Relaxed structures from a DFT study of interstitial B at the 90° Shockley partial in C (Fd-3m)

They can include metastable forms and reference structures, such as a clean host or a free molecule. Learned potentials proposed many of the starting structures, and made any amorphous part.

The defect in the dipole's cell (BC576, charge -1), relaxed in r2SCAN:
577
Lattice="12.3639 -12.4029 0.0097 13.8274 12.4029 -0.0127 0 0 10.0687" pbc="T T T"
C 12.927 -10.568 0.018
C 14.338 -10.04 0.017
C 9.926 -8.506 0.013
C 14.278 -8.498 0.011
C 11.371 -7.985 0.012
C 15.7 -7.97 0.005
C 6.93 -6.453 0.011
C 11.345 -6.434 0.009
C 8.402 -5.916 0.003
C 12.799 -5.926 0.007
C 12.816 -4.382 0.006
C 14.278 -3.883 0.003
C 5.402 -3.847 0.004
C 9.898 -3.838 0.005
C 22.795 -2.38 -0.001
C 9.959 -2.285 0.007
C 14.345 -2.339 0.002
C 2.356 -1.815 0.017
C 11.475 -1.789 0.006
B 20.103 -0.451 0.005
C 24.061 -0.27 0
C 2.194 -0.248 0.035
C 11.63 -0.244 0.017
C 0.706 0.266 0.021
C 4.981 0.315 0.046
C 13.117 0.256 0.006
C 17.768 1.7 0.013
C 13.263 1.802 0.007
C 22.389 1.804 0.006
C 4.835 1.888 0.005
C 9.001 1.929 0.014
C 19.345 2.216 0.03
C 14.761 2.303 0.008
C 23.824 2.346 0.002
C 10.434 2.378 0.003
C 19.301 3.808 0.016
C 10.489 3.903 -0.002
C 14.829 3.851 0.005
C 11.937 4.397 -0.001
C 16.319 4.351 0.008
C 20.781 4.369 0.007
C 11.955 5.931 -0.003
C 16.327 5.914 0.004
C 13.401 6.442 -0.002
C 17.796 6.44 0.004
C 13.378 7.986 -0.004
C 17.769 8.007 -0.001
C 10.485 8.482 -0.009
C 14.818 8.506 -0.002
C 14.751 10.053 -0.001
C 11.835 10.56 -0.009
C 8.777 0.448 0.171
C 7.275 0.458 0.841
C 6.949 1.943 1.135
C 17.837 -6.451 1.246
C 7.664 -3.809 1.234
C 20.688 -2.497 1.238
C 7.674 -2.231 1.203
C 9.263 -1.738 1.248
C 15.3 0.223 1.248
C 8.33 2.475 1.244
C 5.482 4.451 1.225
C 10.759 -10.574 1.276
C 12.182 -10.047 1.276
C 12.114 -8.501 1.272
C 16.425 -8.477 1.258
C 9.175 -7.992 1.273
C 13.546 -7.985 1.269
C 9.145 -6.43 1.266
C 13.523 -6.446 1.266
C 19.281 -5.965 1.251
C 6.188 -5.933 1.27
C 10.611 -5.914 1.268
C 14.963 -5.939 1.262
C 19.279 -4.471 1.254
C 10.621 -4.359 1.266
C 14.977 -4.413 1.262
C 6.172 -4.345 1.259
C 20.719 -3.983 1.251
C 12.101 -3.86 1.266
C 16.417 -3.929 1.258
C 16.46 -2.41 1.258
C 3.127 -2.323 1.275
C 12.168 -2.314 1.267
C 17.881 -1.982 1.268
C 22.063 -1.883 1.261
C 4.588 -1.762 1.283
C 13.655 -1.815 1.263
C 13.798 -0.271 1.256
C 21.93 -0.303 1.273
C 4.436 -0.201 1.343
C 9.517 -0.189 1.31
C 20.476 0.209 1.269
C 2.892 0.29 1.305
C 10.974 0.283 1.282
C 24.739 0.258 1.263
C 20.166 1.727 1.3
C 11.106 1.832 1.266
C 15.468 1.767 1.257
C 2.715 1.852 1.269
C 17.019 2.247 1.266
C 12.573 2.328 1.264
C 21.615 2.318 1.277
C 4.102 2.399 1.258
C 17.058 3.816 1.263
C 12.642 3.872 1.259
C 21.545 3.869 1.267
C 8.349 3.959 1.25
C 18.556 4.327 1.272
C 9.787 4.428 1.254
C 14.112 4.375 1.26
C 9.798 5.94 1.253
C 14.129 5.923 1.257
C 18.545 5.919 1.262
C 11.233 6.448 1.253
C 15.591 6.436 1.259
C 11.214 7.98 1.251
C 15.565 7.992 1.257
C 12.64 8.501 1.253
C 17.02 8.526 1.258
C 12.577 10.045 1.251
C 13.994 10.571 1.255
C 13.851 12.142 1.259
C 18.121 -0.509 1.383
C 19.57 -0.541 2.13
C 7.372 -0.158 2.315
C 19.94 -1.986 2.418
C 7.021 -1.697 2.45
C 6.208 2.467 2.432
C 12.931 -10.567 2.535
C 14.34 -10.037 2.535
C 9.929 -8.504 2.534
C 14.279 -8.498 2.528
C 11.373 -7.984 2.531
C 15.701 -7.976 2.522
C 6.931 -6.452 2.529
C 15.682 -6.454 2.52
C 11.346 -6.434 2.527
C 17.116 -5.954 2.512
C 8.402 -5.91 2.523
C 12.799 -5.927 2.525
C 17.121 -4.451 2.516
C 12.815 -4.384 2.524
C 8.4 -4.332 2.512
C 18.558 -3.987 2.52
C 14.273 -3.886 2.522
C 5.434 -3.817 2.523
C 9.893 -3.83 2.526
C 18.558 -2.516 2.514
C 22.8 -2.378 2.515
C 9.943 -2.274 2.53
C 14.338 -2.345 2.523
C 5.389 -2.22 2.515
C 15.793 -1.863 2.52
C 2.349 -1.817 2.529
C 11.468 -1.786 2.531
C 15.919 -0.312 2.514
C 24.067 -0.27 2.524
C 2.189 -0.247 2.54
C 11.622 -0.243 2.544
C 17.367 0.133 2.529
C 22.582 0.239 2.524
C 0.713 0.266 2.527
C 13.117 0.257 2.53
C 17.702 1.691 2.533
C 13.264 1.802 2.521
C 22.393 1.811 2.534
C 4.811 1.939 2.524
C 8.969 1.879 2.513
C 14.761 2.302 2.517
C 23.828 2.348 2.526
C 10.42 2.355 2.52
C 19.305 3.802 2.535
C 10.481 3.894 2.514
C 14.831 3.851 2.516
C 6.204 3.962 2.466
C 11.933 4.391 2.515
C 16.321 4.352 2.517
C 20.785 4.371 2.527
C 7.634 4.453 2.501
C 11.952 5.928 2.512
C 16.33 5.918 2.515
C 7.637 5.952 2.507
C 9.077 6.446 2.512
C 13.4 6.44 2.513
C 17.804 6.444 2.517
C 9.066 7.957 2.51
C 13.377 7.984 2.511
C 17.78 8.024 2.514
C 10.486 8.487 2.508
C 14.816 8.504 2.513
C 14.748 10.052 2.513
C 11.839 10.561 2.509
C 8.824 0.319 2.551
C 19.351 2.172 2.573
C 5.031 0.443 2.697
C 19.325 -0.107 3.439
C 6.522 0.452 3.375
C 6.852 1.931 3.667
C 5.486 4.45 3.747
C 10.761 -10.577 3.797
C 12.183 -10.048 3.796
C 12.114 -8.502 3.791
C 16.425 -8.47 3.785
C 9.178 -7.983 3.793
C 13.546 -7.985 3.788
C 9.149 -6.427 3.785
C 13.523 -6.446 3.785
C 17.842 -6.445 3.767
C 19.285 -5.952 3.776
C 6.185 -5.934 3.786
C 10.612 -5.912 3.785
C 14.963 -5.939 3.781
C 10.623 -4.359 3.783
C 14.976 -4.413 3.781
C 19.283 -4.448 3.779
C 6.171 -4.348 3.779
C 12.101 -3.86 3.783
C 16.417 -3.925 3.778
C 20.704 -3.922 3.772
C 7.659 -3.81 3.77
C 16.464 -2.41 3.782
C 20.68 -2.381 3.76
C 3.118 -2.332 3.781
C 12.169 -2.316 3.785
C 7.666 -2.227 3.751
C 17.886 -1.952 3.788
C 22.071 -1.865 3.762
C 4.556 -1.763 3.779
C 13.652 -1.815 3.782
C 9.224 -1.738 3.808
C 18.006 -0.435 3.78
C 13.789 -0.267 3.785
C 21.932 -0.303 3.77
C 4.288 -0.194 3.841
C 15.263 0.227 3.778
C 2.843 0.285 3.808
C 10.925 0.29 3.816
C 24.758 0.255 3.776
C 11.097 1.833 3.784
C 15.449 1.774 3.776
C 2.711 1.856 3.787
C 12.57 2.327 3.778
C 16.986 2.267 3.773
C 21.633 2.347 3.814
C 4.103 2.415 3.785
C 8.295 2.394 3.754
C 17.045 3.827 3.774
C 8.332 3.923 3.759
C 12.641 3.871 3.775
C 21.556 3.883 3.789
C 18.545 4.337 3.781
C 9.778 4.411 3.769
C 14.111 4.375 3.774
C 9.791 5.934 3.768
C 14.128 5.922 3.772
C 18.54 5.921 3.776
C 11.232 6.441 3.767
C 15.589 6.434 3.773
C 11.215 7.971 3.764
C 15.563 7.989 3.771
C 12.642 8.497 3.768
C 17.016 8.521 3.771
C 12.582 10.04 3.767
C 14 10.569 3.772
C 13.868 12.141 3.774
C 9.371 -0.193 3.856
C 20.198 1.783 3.899
C 20.477 0.278 4.147
C 6.429 -0.179 4.83
C 14.281 -8.495 5.047
C 15.703 -7.966 5.041
C 6.926 -6.453 5.049
C 11.343 -6.436 5.046
C 15.687 -6.442 5.038
C 8.4 -5.916 5.04
C 12.798 -5.926 5.044
C 17.127 -5.937 5.029
C 12.814 -4.383 5.043
C 17.138 -4.421 5.033
C 8.402 -4.343 5.029
C 14.274 -3.882 5.04
C 18.587 -3.93 5.039
C 5.401 -3.847 5.037
C 9.897 -3.838 5.04
C 18.614 -2.402 5.046
C 22.808 -2.407 5.022
C 5.341 -2.292 5.028
C 9.958 -2.285 5.042
C 14.339 -2.34 5.041
C 15.798 -1.851 5.036
C 11.473 -1.789 5.042
C 6.796 -1.723 4.962
C 15.936 -0.3 5.034
C 24.086 -0.28 5.026
C 17.422 0.176 5.017
C 22.636 0.201 5.006
C 13.108 0.257 5.041
C 17.684 1.73 5.017
C 13.258 1.804 5.039
C 4.836 1.889 5.04
C 9.002 1.929 5.048
C 14.752 2.308 5.036
C 6.21 2.447 4.964
C 10.435 2.378 5.036
C 10.49 3.904 5.031
C 14.825 3.854 5.035
C 6.2 3.952 4.995
C 7.634 4.443 5.014
C 11.937 4.397 5.032
C 16.313 4.356 5.035
C 20.77 4.369 5.043
C 7.638 5.945 5.018
C 11.955 5.931 5.029
C 16.324 5.916 5.033
C 9.075 6.447 5.022
C 13.402 6.441 5.03
C 17.794 6.44 5.034
C 9.063 7.965 5.023
C 13.379 7.984 5.029
C 17.768 8.007 5.031
C 10.491 8.476 5.017
C 14.819 8.504 5.031
C 14.753 10.052 5.033
C 11.844 10.55 5.021
C 12.932 -10.567 5.056
C 14.341 -10.038 5.054
C 9.923 -8.511 5.053
C 11.37 -7.987 5.05
C 20.056 -1.896 5.093
C 2.358 -1.816 5.051
C 2.198 -0.248 5.071
C 11.626 -0.244 5.052
C 0.715 0.265 5.058
C 4.981 0.315 5.08
C 22.39 1.783 5.056
C 19.274 2.258 5.071
C 23.825 2.34 5.051
C 19.275 3.825 5.051
C 8.778 0.448 5.206
C 20.429 -0.408 5.494
C 7.275 0.457 5.875
C 7.673 -2.23 6.238
C 21.9 -0.428 6.164
C 6.95 1.942 6.169
C 10.761 -10.58 6.312
C 12.183 -10.049 6.312
C 12.114 -8.502 6.307
C 16.427 -8.475 6.292
C 9.157 -8.016 6.308
C 13.548 -7.983 6.304
C 9.134 -6.442 6.301
C 13.525 -6.443 6.301
C 17.841 -6.447 6.28
C 19.283 -5.962 6.285
C 6.183 -5.931 6.305
C 10.605 -5.921 6.303
C 14.968 -5.932 6.297
C 19.285 -4.464 6.29
C 10.617 -4.362 6.302
C 14.984 -4.4 6.295
C 6.17 -4.344 6.294
C 20.713 -3.965 6.311
C 12.098 -3.861 6.302
C 16.433 -3.905 6.291
C 7.662 -3.809 6.268
C 20.706 -2.47 6.331
C 16.485 -2.37 6.29
C 3.127 -2.323 6.31
C 12.165 -2.315 6.303
C 17.931 -1.893 6.29
C 22.106 -1.935 6.288
C 4.588 -1.762 6.317
C 13.649 -1.813 6.3
C 9.263 -1.738 6.283
C 13.782 -0.266 6.302
C 18.048 -0.331 6.263
C 9.517 -0.189 6.346
C 15.263 0.232 6.293
C 24.743 0.25 6.293
C 2.893 0.29 6.341
C 10.974 0.283 6.318
C 11.106 1.833 6.301
C 15.446 1.779 6.295
C 2.716 1.852 6.304
C 21.549 2.23 6.309
C 12.573 2.329 6.3
C 16.981 2.275 6.295
C 4.104 2.399 6.292
C 8.331 2.475 6.277
C 17.038 3.833 6.298
C 21.504 3.83 6.299
C 12.642 3.872 6.294
C 8.35 3.959 6.283
C 18.535 4.35 6.306
C 9.788 4.428 6.285
C 14.111 4.376 6.295
C 5.483 4.453 6.259
C 9.798 5.941 6.284
C 14.128 5.923 6.292
C 18.536 5.928 6.297
C 11.235 6.446 6.286
C 15.59 6.436 6.293
C 11.217 7.974 6.284
C 15.565 7.992 6.292
C 12.643 8.496 6.286
C 17.02 8.525 6.292
C 12.581 10.037 6.284
C 13.997 10.568 6.29
C 13.854 12.139 6.295
C 4.437 -0.201 6.378
C 19.895 1.714 6.363
C 19.503 0.163 6.466
C 7.372 -0.158 7.35
C 17.12 -5.949 7.543
C 17.128 -4.441 7.545
C 8.397 -4.334 7.546
C 18.566 -3.976 7.54
C 18.578 -2.493 7.542
C 5.388 -2.22 7.549
C 15.803 -1.846 7.549
C 7.02 -1.697 7.485
C 15.935 -0.293 7.548
C 24.04 -0.284 7.53
C 17.393 0.176 7.523
C 22.519 0.207 7.503
C 22.357 1.774 7.542
C 8.97 1.879 7.547
C 23.81 2.33 7.548
C 6.208 2.466 7.465
C 10.482 3.892 7.548
C 6.205 3.96 7.5
C 7.635 4.45 7.533
C 7.638 5.947 7.539
C 11.953 5.928 7.548
C 9.081 6.435 7.544
C 13.4 6.439 7.55
C 9.072 7.938 7.548
C 13.377 7.983 7.548
C 10.491 8.474 7.548
C 14.816 8.503 7.549
C 14.747 10.05 7.549
C 11.841 10.552 7.542
C 12.931 -10.568 7.569
C 14.34 -10.038 7.57
C 9.916 -8.519 7.563
C 14.28 -8.497 7.562
C 11.367 -7.991 7.563
C 15.702 -7.974 7.556
C 6.923 -6.456 7.562
C 15.685 -6.45 7.553
C 11.342 -6.439 7.56
C 8.396 -5.916 7.556
C 12.798 -5.927 7.559
C 12.815 -4.383 7.557
C 14.277 -3.88 7.554
C 5.433 -3.817 7.558
C 9.891 -3.833 7.56
C 22.812 -2.397 7.554
C 9.942 -2.275 7.565
C 14.343 -2.338 7.554
C 19.962 -1.958 7.609
C 2.348 -1.818 7.564
C 11.467 -1.786 7.567
C 2.188 -0.248 7.576
C 11.621 -0.242 7.585
C 0.708 0.264 7.563
C 8.824 0.319 7.586
C 13.117 0.259 7.574
C 17.665 1.733 7.577
C 13.263 1.804 7.562
C 4.811 1.938 7.558
C 14.76 2.306 7.561
C 19.259 2.257 7.603
C 10.421 2.355 7.554
C 19.269 3.826 7.579
C 14.828 3.854 7.557
C 11.934 4.391 7.551
C 16.316 4.356 7.559
C 20.765 4.36 7.559
C 16.327 5.92 7.555
C 17.8 6.449 7.555
C 17.778 8.025 7.55
C 5.03 0.442 7.732
C 19.634 -0.463 7.843
C 6.522 0.452 8.409
C 18.149 -0.479 8.636
C 6.852 1.93 8.701
C 10.75 -10.58 8.821
C 12.178 -10.051 8.824
C 12.111 -8.504 8.822
C 16.424 -8.472 8.819
C 9.17 -7.997 8.82
C 13.545 -7.986 8.82
C 17.84 -6.451 8.798
C 9.143 -6.434 8.815
C 13.523 -6.445 8.817
C 19.281 -5.962 8.804
C 6.184 -5.934 8.821
C 10.609 -5.917 8.817
C 14.965 -5.937 8.812
C 19.28 -4.466 8.805
C 10.621 -4.362 8.816
C 14.98 -4.408 8.811
C 6.17 -4.348 8.814
C 20.716 -3.972 8.809
C 12.102 -3.861 8.816
C 16.424 -3.921 8.804
C 7.659 -3.81 8.804
C 20.686 -2.473 8.819
C 16.473 -2.396 8.802
C 3.117 -2.332 8.816
C 12.171 -2.315 8.818
C 7.666 -2.227 8.785
C 17.904 -1.961 8.781
C 22.063 -1.883 8.804
C 4.555 -1.763 8.813
C 13.659 -1.814 8.816
C 9.224 -1.738 8.843
C 13.807 -0.268 8.827
C 21.921 -0.305 8.788
C 15.308 0.229 8.823
C 20.459 0.222 8.807
C 2.841 0.284 8.843
C 24.725 0.254 8.804
C 20.141 1.749 8.829
C 11.097 1.833 8.821
C 15.463 1.774 8.827
C 2.71 1.855 8.821
C 12.571 2.327 8.817
C 16.995 2.261 8.833
C 21.601 2.313 8.814
C 4.102 2.414 8.819
C 8.294 2.393 8.788
C 17.046 3.827 8.826
C 8.332 3.921 8.793
C 12.642 3.871 8.812
C 21.539 3.864 8.813
C 18.541 4.345 8.829
C 5.485 4.446 8.779
C 9.779 4.407 8.802
C 14.111 4.375 8.813
C 9.794 5.924 8.802
C 14.128 5.922 8.81
C 18.538 5.925 8.818
C 11.233 6.44 8.806
C 15.589 6.435 8.812
C 11.215 7.972 8.805
C 15.563 7.99 8.808
C 12.642 8.498 8.805
C 17.015 8.521 8.808
C 12.58 10.044 8.805
C 13.997 10.57 8.807
C 13.853 12.14 8.806
C 4.287 -0.194 8.875
C 9.37 -0.193 8.891
C 10.924 0.29 8.853
C 6.429 -0.179 9.864
C 6.796 -1.723 9.996
C 6.209 2.446 9.998
C 6.199 3.95 10.029
C 7.633 4.44 10.048
C 15.682 -6.449 10.071
C 17.119 -5.949 10.06
C 17.126 -4.441 10.063
C 8.403 -4.342 10.061
C 18.565 -3.966 10.063
C 18.576 -2.467 10.062
C 5.341 -2.292 10.062
C 19.995 -1.989 10.066
C 15.815 -1.858 10.066
C 16.017 -0.319 10.064
C 17.658 0.144 10.062
C 22.593 0.234 10.064
C 7.637 5.94 10.051
C 9.08 6.431 10.056
C 9.07 7.935 10.056
